Calculated properties

The aluminum interstitial in cubic BN (charge +3, no free-carrier scattering) was studied in HSE06 (partly with r²SCAN force constants) + T-matrix and Boltzmann transport (remark: the same calculation in r2SCAN missed its lab check on dopants that give free carriers; the defect's scattering is probably a little low), where its lattice thermal conductivity at 300 K (1e17 defects/cm³) equals 900 W/(m K), its lattice thermal conductivity at 300 K (1e18 defects/cm³) equals 863 W/(m K), its lattice thermal conductivity at 300 K (1e19 defects/cm³) equals 657 W/(m K), its lattice thermal conductivity at 300 K (1e20 defects/cm³) equals 309 W/(m K) and its lattice thermal conductivity at 300 K (1e21 defects/cm³) equals 113 W/(m K).
A cobalt dopant on a carbon site in 4H-SiC (4H polytype, quasi-cubic (k) C site, charge +1, Co relaxed off the site, like an interstitial beside a vacancy, no free-carrier scattering, 1e20 defects/cm³, averaged over directions) was studied in PBEsol (partly with r²SCAN force constants) + T-matrix and Boltzmann transport (remark: the same calculation in r2SCAN missed its lab check on dopants that give free carriers; the defect's scattering is probably a little low; from a small supercell, whose images affect the defect strongly; rough, as a distortion around the defect is nearly unstable), where its lattice thermal conductivity at 300 K (free paths limited by boundaries to 20 nm) equals 22.0 W/(m K), its lattice thermal conductivity at 300 K (free paths limited by boundaries to 100 nm) equals 41.6 W/(m K) and its lattice thermal conductivity at 300 K (free paths limited by boundaries to 1000 nm) equals 64.2 W/(m K).
A molybdenum dopant on a gallium site in cubic GaP (charge +1, 2 unpaired electrons, no free-carrier scattering, 1e20 defects/cm³) was studied in r²SCAN + T-matrix and Boltzmann transport (remark: this method missed its lab check on dopants that give free carriers; the defect's scattering is probably a little low; leaves out scattering by the defect's spin or reorientation), where its lattice thermal conductivity at 300 K (with only the defect's force-constant change) equals 69.8 W/(m K).
An iron dopant on a gallium site in β-Ga₂O₃ [C2/m] (octahedral Ga site, neutral, 5 unpaired electrons, 1e20 defects/cm³, averaged over directions) was studied in PBEsol (partly with r²SCAN force constants) + T-matrix and Boltzmann transport (remark: the same calculation in r2SCAN missed its lab check; leaves out scattering by the defect's spin or reorientation; the change in the bonds probably reaches beyond the atoms calculated), where its lattice thermal conductivity at 300 K (free paths limited by boundaries to 20 nm) equals 5.77 W/(m K), its lattice thermal conductivity at 300 K (free paths limited by boundaries to 100 nm) equals 9.42 W/(m K) and its lattice thermal conductivity at 300 K (free paths limited by boundaries to 1000 nm) equals 14.1 W/(m K).
A substitutional bismuth impurity in diamond (C) (charge +1, no free-carrier scattering, 1e20 defects/cm³) was studied in HSE06 (partly with r²SCAN force constants) + T-matrix and Boltzmann transport (remark: the same calculation in r2SCAN missed its lab check on dopants that give free carriers; from a small supercell, whose images affect the defect strongly), where its lattice thermal conductivity at 300 K (with only the defect's mass change) equals 515 W/(m K) and its lattice thermal conductivity at 300 K (with only the defect's force-constant change) equals 980 W/(m K).
Within PBEsol (partly with r²SCAN force constants) + T-matrix and Boltzmann transport, a silver dopant on an aluminum site in 2H-AlN (charge -2, no free-carrier scattering, averaged over directions) (remark: the same calculation in r2SCAN missed its lab check on dopants that give free carriers; the defect's scattering is probably a little low; from a small supercell, whose images affect the defect strongly) is found to have a lattice thermal conductivity at 300 K (1e17 defects/cm³) of 310 W/(m K), a lattice thermal conductivity at 300 K (1e18 defects/cm³) of 296 W/(m K), a lattice thermal conductivity at 300 K (1e19 defects/cm³) of 238 W/(m K), a lattice thermal conductivity at 300 K (1e20 defects/cm³) of 107 W/(m K) and a lattice thermal conductivity at 300 K (1e21 defects/cm³) of 28.6 W/(m K).
Within r²SCAN + T-matrix and Boltzmann transport, the lithium interstitial in beta-Si₃N₄ (charge +1, no free-carrier scattering, 1e20 defects/cm³, averaged over directions) (remark: this method missed its lab check on dopants that give free carriers; the defect's scattering is probably a little low; this method makes the pure crystal's conductivity far too high; rough, as an atom is too loosely held to be harmonic) is found to have a lattice thermal conductivity at 300 K (free paths limited by boundaries to 20 nm) of 23.5 W/(m K), a lattice thermal conductivity at 300 K (free paths limited by boundaries to 100 nm) of 58.3 W/(m K) and a lattice thermal conductivity at 300 K (free paths limited by boundaries to 1000 nm) of 119 W/(m K).
A substitutional tungsten impurity in diamond cubic Si [Fd3̄m] (neutral, 2 unpaired electrons) was studied in PBEsol (partly with r²SCAN force constants) + T-matrix and Boltzmann transport (remark: the same calculation in r2SCAN missed its lab check; leaves out scattering by the defect's spin or reorientation; from a small supercell, whose images affect the defect strongly), where its lattice thermal conductivity at 300 K (1e17 defects/cm³) equals 129 W/(m K), its lattice thermal conductivity at 300 K (1e18 defects/cm³) equals 120 W/(m K), its lattice thermal conductivity at 300 K (1e19 defects/cm³) equals 93.1 W/(m K) and its lattice thermal conductivity at 300 K (1e20 defects/cm³) equals 45.7 W/(m K).
Within HSE06 (partly with r²SCAN force constants) + T-matrix and Boltzmann transport, F on O's site in MgO [Fm-3m] (charge +1, no free-carrier scattering) (remark: the same calculation in r2SCAN missed its lab check on dopants that give free carriers; the defect's scattering is probably a little low) is found to have a lattice thermal conductivity at 300 K (1e17 defects/cm³) of 54.9 W/(m K), a lattice thermal conductivity at 300 K (1e18 defects/cm³) of 54.8 W/(m K), a lattice thermal conductivity at 300 K (1e19 defects/cm³) of 54.2 W/(m K), a lattice thermal conductivity at 300 K (1e20 defects/cm³) of 50.0 W/(m K) and a lattice thermal conductivity at 300 K (1e21 defects/cm³) of 35.2 W/(m K).
The hydrogen interstitial in alpha-Ge (charge -1, no free-carrier scattering, 1e20 defects/cm³) was studied in HSE06 (partly with r²SCAN force constants) + T-matrix and Boltzmann transport (remark: the same calculation in r2SCAN missed its lab check on dopants that give free carriers; from a small supercell, whose images affect the defect strongly), where its lattice thermal conductivity at 300 K (with only the defect's force-constant change, as if it had no mass) equals 47.7 W/(m K).
An aluminum dopant on a tin site in tetragonal rutile SnO₂ (charge -1, no free-carrier scattering, averaged over directions) was studied in r²SCAN + T-matrix and Boltzmann transport (remark: this method missed its lab check on dopants that give free carriers; the defect's scattering is probably a little low), where its lattice thermal conductivity at 300 K (1e17 defects/cm³) equals 47.1 W/(m K), its lattice thermal conductivity at 300 K (1e18 defects/cm³) equals 47.0 W/(m K), its lattice thermal conductivity at 300 K (1e19 defects/cm³) equals 46.0 W/(m K), its lattice thermal conductivity at 300 K (1e20 defects/cm³) equals 38.6 W/(m K) and its lattice thermal conductivity at 300 K (1e21 defects/cm³) equals 20.4 W/(m K).
Within HSE06 (partly with r²SCAN force constants) + T-matrix and Boltzmann transport, C on Hf's site in monoclinic HfO2 [P21/c] (charge -4, C relaxed off the site, like an interstitial beside a vacancy, no free-carrier scattering, 1e20 defects/cm³, averaged over directions) (remark: the same calculation in r2SCAN missed its lab check on dopants that give free carriers; the defect's scattering is probably a little low; the host's anharmonic force constants fit less well than usual) is found to have a lattice thermal conductivity at 300 K (with only the defect's force-constant change) of 7.98 W/(m K).
Within r²SCAN + T-matrix and Boltzmann transport, an arsenic dopant on a phosphorus site in cubic BP (neutral, 1e20 defects/cm³) (remark: this method missed its lab check) is found to have a lattice thermal conductivity at 300 K (with only the defect's mass change) of 205 W/(m K) and a lattice thermal conductivity at 300 K (with only the defect's force-constant change) of 458 W/(m K).
Within PBEsol (partly with r²SCAN force constants) + T-matrix and Boltzmann transport, a beryllium dopant on a silicon site in zinc-blende GeSi [F4̄3m] (ordered model, charge -2, no free-carrier scattering) (remark: the same calculation in r2SCAN missed its lab check on dopants that give free carriers; the change in the bonds probably reaches beyond the atoms calculated; the real, disordered material conducts heat much less well) is found to have a lattice thermal conductivity at 300 K (1e17 defects/cm³) of 109 W/(m K), a lattice thermal conductivity at 300 K (1e18 defects/cm³) of 108 W/(m K), a lattice thermal conductivity at 300 K (1e19 defects/cm³) of 105 W/(m K), a lattice thermal conductivity at 300 K (1e20 defects/cm³) of 83.1 W/(m K) and a lattice thermal conductivity at 300 K (1e21 defects/cm³) of 38.2 W/(m K).
A ruthenium dopant on an indium site in zinc-blende InP [F4̄3m] (charge +1, no free-carrier scattering, 1e20 defects/cm³) was studied in HSE06 (partly with r²SCAN force constants) + T-matrix and Boltzmann transport (remark: the same calculation in r2SCAN missed its lab check on dopants that give free carriers; the defect's scattering is probably a little low; from a small supercell, whose images affect the defect strongly), where its lattice thermal conductivity at 300 K (free paths limited by boundaries to 20 nm) equals 4.04 W/(m K), its lattice thermal conductivity at 300 K (free paths limited by boundaries to 100 nm) equals 9.42 W/(m K) and its lattice thermal conductivity at 300 K (free paths limited by boundaries to 1000 nm) equals 21.5 W/(m K).
Be on Ga's site in ZnInGaO4 [R3m] (ordered model, charge -1, no free-carrier scattering, 1e20 defects/cm³, averaged over directions) was studied in HSE06 (partly with r²SCAN force constants) + T-matrix and Boltzmann transport (remark: the same calculation in r2SCAN missed its lab check on dopants that give free carriers; the defect's scattering is probably a little low; the real, disordered material conducts heat much less well), where its lattice thermal conductivity at 300 K (free paths limited by boundaries to 20 nm) equals 5.08 W/(m K), its lattice thermal conductivity at 300 K (free paths limited by boundaries to 100 nm) equals 8.85 W/(m K) and its lattice thermal conductivity at 300 K (free paths limited by boundaries to 1000 nm) equals 15.1 W/(m K).
An iron dopant on an aluminum site in zinc-blende AlAs [F4̄3m] (neutral, 5 unpaired electrons) was studied in PBEsol (partly with r²SCAN force constants) + T-matrix and Boltzmann transport (remark: the same calculation in r2SCAN missed its lab check; leaves out scattering by the defect's spin or reorientation), where its lattice thermal conductivity at 300 K (1e17 defects/cm³) equals 70.5 W/(m K), its lattice thermal conductivity at 300 K (1e18 defects/cm³) equals 69.9 W/(m K), its lattice thermal conductivity at 300 K (1e19 defects/cm³) equals 64.8 W/(m K), its lattice thermal conductivity at 300 K (1e20 defects/cm³) equals 42.7 W/(m K) and its lattice thermal conductivity at 300 K (1e21 defects/cm³) equals 17.5 W/(m K).
An indium dopant on an aluminum site in sapphire (Al₂O₃) (neutral, 1e20 defects/cm³, averaged over directions) was studied in PBEsol (partly with r²SCAN force constants) + T-matrix and Boltzmann transport (remark: the same calculation in r2SCAN missed its lab check), where its lattice thermal conductivity at 300 K (free paths limited by boundaries to 20 nm) equals 10.8 W/(m K), its lattice thermal conductivity at 300 K (free paths limited by boundaries to 100 nm) equals 16.3 W/(m K) and its lattice thermal conductivity at 300 K (free paths limited by boundaries to 1000 nm) equals 22.8 W/(m K).